clean (0001) surface of cobalt, surface Co atom (bonded to 9 Co, and to Cl and W of the adsorbate; 0.1 Å above the adsorbate-free surface's top heavy atom; one of 4 alike) beside reacted WCl6 (split into Cl4W (on Co) and 2 × Cl (on Co)), 1.19 nm⁻² coverage by r2SCAN on r2SCAN+rVV10 geometries (remark: other products may be lower) → ground-state Bader charge of Co 0.12 e, final-state Bader charge of Co, including the core-hole charge 0.00 e, Co local magnetic moment (spin part, ground state) 1.84 μB, Co local spin moment in the core-ionized state 0.49 μB
clean (111) surface of copper, Co atom (in C5H5Co; bonded to 5 C, and to 3 Cu of the surface) of the adsorbed product of the step Co(C5H5)(CO)* → Co(C5H5)* + CO* (earlier: CoCp(CO)2 dissociates at its bond to CO), 1.14 nm⁻² coverage by r2SCAN on r2SCAN+rVV10 geometries (remark: may be in another magnetic state; the product may have lower forms) → ground-state Bader charge of Co 0.36 e, final-state Bader charge of Co, including the core-hole charge 0.24 e, Bader electrons gained by the adsorbate upon core-hole creation (overestimates the charge transfer) 1.10
bare α-Al2O3(0001), Co atom (bonded to 5 C and Co, and to Al of the surface) of intact adsorbed dicobalt hexacarbonyl tert-butylacetylene, coverage 0.73 per nm² by r2SCAN on r2SCAN+rVV10 geometries (remark: a bond of the surface opens; less sure, as electrons probably drifted into a level that the hole pulls down) → final-state Bader charge of Co, including the core-hole charge 0.37 e, Bader electrons gained by the adsorbate upon core-hole creation (overestimates the charge transfer) 0.22
clean (111) surface of rhodium, Co atom (bonded to H, 4 C and Co, and to Rh of the surface) of intact adsorbed dicobalt hexacarbonyl tert-butylacetylene, 1.01 nm⁻² coverage by r2SCAN on r2SCAN+rVV10 geometries (remark: partly dissociated, with a bond stretched by over 18%; at best metastable, as a reacted form is lower) → ground-state Bader charge of Co 0.54 e, final-state Bader charge of Co, including the core-hole charge 0.40 e, Bader electrons gained by the adsorbate upon core-hole creation (overestimates the charge transfer) 0.98